DFT-PBE predicts that 3C-carborundum (+2% biaxial strain in the (001) plane, other dimensions held) has a theoretical lowest direct band-gap energy E$_{dir}$ of 4.511 eV. Experiment gives unstrained SiC (cubic, F-43m) a smallest direct gap of 6.0 eV (300 K).
DFT-PBE predicts that wurtzite aluminium nitride (-0.8% uniaxial strain along [0001]) has a theoretical lowest direct band-gap energy E$_{dir}$ of 3.994 eV. When unstrained AlN (2H, P63mc) is measured, the band gap is 6.2 eV (direct).
HSEsol predicts that a sheet of MoTe$_2$ (molybdenum(IV) telluride) has a theoretical lowest direct band-gap energy E$_{dir}$ of 1.746 eV.
HSE06@PBE gives Al3InAs4 [P-43m] (+1% uniaxial strain along [110]) a theoretical lowest direct band-gap energy E$_{dir}$ of 1.815 eV.